Simulation summary

Calculations on Sr6In2Ga (Fmmm, no. 69) with r²SCAN yield a C44 of 15.1 GPa, a C55 of 13.2 GPa and a C66 of 15.3 GPa.
Calculations on Pd4Au3Al (I4/mmm) with HSE06 yield a calculated bandgap energy of 0.00 eV.